{"formula": "monoclinic O6 Ti2 U1", "sg": "#12", "xc": "GGA-PBEsol", "remark": "doubtful", "DOS within ~0.2 eV of EF [states/eV per atom]": 0.856, "spin polarization near EF [%]": 95.74}